First-principles data

## MgTi3O4 (Pnma)
r2SCAN+U results
volume: 10 Å³/atom

## BaPdO2 (Pnma)
HSEsol results
calculated band gap: 3.3 eV

## Cs3Ba2Mg3I13 (P6_3/m)
r2SCAN meta-GGA results
volume: 49 Å³/atom

## Co2HfIn (Fm-3m)
r2SCAN meta-GGA results
net magnetic moment: 0.0 μB/atom